monoclinic Br₆K₂Ta (P2₁/c, no. 14) by r2SCAN+rVV10 => ⟨q_Bader⟩(K) 0.86 e, ⟨q_Bader⟩(Ta) 2.06 e, ⟨q_Bader⟩(Br) -0.63 e
Ag2Au5Al (Pbam) by r²SCAN => D(EF) with spin-orbit interaction 0.29 per eV per atom
rhombohedral BaCu₂Rh (R3m, no. 160) by r²SCAN => mean imaginary part of the interband dielectric function from 800 to 2500 nm 17
orthorhombic KO₄Tl₂V (Pmn2₁, no. 31) by r2SCAN+rVV10 => average Bader volume per K atom 19.8 Å3, average Bader volume per Tl atom 33.2 Å3, average Bader volume per V atom 7.7 Å3, average Bader volume per O atom 17.0 Å3
YPt7Sn2Ge2 (I4/mmm) by r²SCAN => V/N 19.8 Å³ per atom
Ca2Ru2Ga3 (C2/m) by r²SCAN => Vzz at the Ca nucleus -3.74 ×10²¹ V/m², Ca-site field-gradient asymmetry parameter 0.31, absolute value of eQV_zz/h at the calcium nucleus 3.69 MHz, highest-frequency Ca NQR line 0.782 MHz, Vzz at the Ru nucleus -10.4 ×10²¹ V/m², Ru-site field-gradient asymmetry parameter 0.42
orthorhombic C₅H₃Br₂N (Pnma, no. 62) by r2SCAN+rVV10 shifted to the HSE06 gap => static index of refraction (electronic only) 1.86, ε_inf 3.45, optical constant n at 589 nm 1.91, Δn (long-wavelength limit) 0.460, birefringence at a wavelength of 589 nm 0.511, νd 24
monoclinic HgLiNpO₅ (C2/c, no. 15), Mössbauer signal from 237Np nuclei by r²SCAN => δIS (Np, rel. to NpAl₂) -80 mm/s, quadrupole coupling eQV_zz at the Np site 228.34 mm/s, Vzz at the Np nucleus 117 ×10²¹ V/m², Np-site field-gradient asymmetry parameter 0.12